Calculated properties

DFT-PBE predicts that Ag₃In₃Bi₂ in Pmm2 (P = 4 GPa) has a unit-cell edge length a of 4.434 Å, a lattice constant b of 6.094 Å, a lattice parameter c of 6.946 Å, a D_calc of 9.608 g cm⁻³, an avg. NN distance r_NN of 2.928 Å and an average Bi-site bond length (10 nearest neighbors) of 3.288 Å.
SevenNet-l3i5 (machine-learned potential) gives Al₄P₂AsSb in Pmm2 (+2% uniaxial strain parallel to [010]) a cell volume per atom of 23.8 Å^3/atom.
PET-MAD-S 1.6 (machine-learned potential) gives Ta₂Nb₃P₅ in R3̄m an incompressibility of 154 GPa.
DFT-PBEsol gives TaNbSb₂O₁₀ in Pm a minimum first-shell coordination distance d_min of O of 1.850 Å and a longest O–neighbour distance in the first coordination sphere of 2.213 Å.
DFT (LDA) gives GeSi2O6 in C222 a cell volume per atom of 14.5 Å^3/atom.
DFT-PBE gives SnGeSi₄N₈ in Pm a longitudinal sound speed in the polycrystalline material of 8.570 km/s, a transverse acoustic velocity v_T in polycrystalline form of 4.492 km/s and a Θ_D (elastic) of 654.5 K.
DFT-PBEsol gives Ba₂ZrSnO₆ in P4/mmm an effective mass of electrons of 0.31 m0.
PET-OMAD-S (machine-learned potential) gives NbSiC₂ in R3m an incompressibility of 196 GPa.